C dangling bond (backed by three Si) with added NH2 near the interface of SiO2 on the polar faces of 4H-SiC, 4H-SiC(0001̄) C-face/SiO₂, interface no. 2, 0.9 Å on the semiconductor side | r2SCAN meta-GGA (remark: one site in one model; a lower structure may be missing; the same calculation in HSE06 missed its lab check) | transition level above valence band of 4H-SiC (+1/0): 0.32 eV